At the r2SCAN+rVV10 level, Cr5Ti (C2/m) (fixed TiV5 cell) shows a density of electronic states g(E) within roughly 0.2 eV on either side of the Fermi level of 0.765 states/eV per atom. At the BLYP+U level, Gd2BiO2 (I4/mmm) (+1% biaxial strain in the (001) plane) shows a density of electronic states g(E) within roughly 0.2 eV on either side of the Fermi level of 0.135 states/eV per atom, a spin polarization near the Fermi level of -0.87 % and a maximum local spin moment of 6.848 Bohr magnetons. At the BLYP level, ZrHfN2 (P-6m2) (on the lattice of ZrMoN2) shows a density of electronic states g(E) within roughly 0.2 eV on either side of the Fermi level of 0.313 states/eV per atom and an average band velocity magnitude at EF of 5.009 10⁵ m/s. According to DFT-LDA, RuMoV2 (P4/mmm) has a density of electronic states g(E) within roughly 0.2 eV on either side of the Fermi level of 0.542 states/eV per atom and an average band velocity magnitude at EF of 4.351 10⁵ m/s. According to AM05, Ag2Ni2AsP (P4mm) (on the lattice of Rh2Ni2AsP) has a density of electronic states g(E) within roughly 0.2 eV on either side of the Fermi level of 0.623 states/eV per atom. According to OFR2, Rh2LaCa (P4/mmm) (remark: doubtful) has a density of electronic states g(E) within roughly 0.2 eV on either side of the Fermi level of 0.527 states/eV per atom and an average band velocity magnitude at EF of 4.398 10⁵ m/s. At the TM level, Pd2CuSn (I4/mmm) (-1.5% biaxial strain in the (010) plane) shows a density of electronic states g(E) within roughly 0.2 eV on either side of the Fermi level of 0.398 states/eV per atom, an average band velocity magnitude at EF of 7.579 10⁵ m/s, a strain energy of 4.557 meV/atom and an average of the two in-plane principal stresses (tension taken as positive) of -2.722 GPa. According to optB88-vdW, Rh2SrB2N (I4/mmm) has a density of electronic states g(E) within roughly 0.2 eV on either side of the Fermi level of 0.278 states/eV per atom, a G_VRH of 69.93 GPa, an E_Hill of 185.1 GPa, an elastic stiffness constant C11 of 225.2 GPa, an elastic stiffness constant C12 of 169.0 GPa and an elastic stiffness constant C13 of 119.4 GPa. At the GGA-PBEsol level, Y3MgO (Pm-3m) (fixed MgLa3O cell) shows a density of electronic states g(E) within roughly 0.2 eV on either side of the Fermi level of 0.635 states/eV per atom. According to r²SCAN, Zr4O (Pm-3m) has a density of electronic states g(E) within roughly 0.2 eV on either side of the Fermi level of 0.674 states/eV per atom. At the r2SCAN-L level, A15 PtCr3 shows a density of electronic states g(E) within roughly 0.2 eV on either side of the Fermi level of 1.554 states/eV per atom. According to GGA-PBEsol, SnPdAu (F-43m) has a density of electronic states g(E) within roughly 0.2 eV on either side of the Fermi level of 0.475 states/eV per atom and an average band velocity magnitude at EF of 9.294 10⁵ m/s.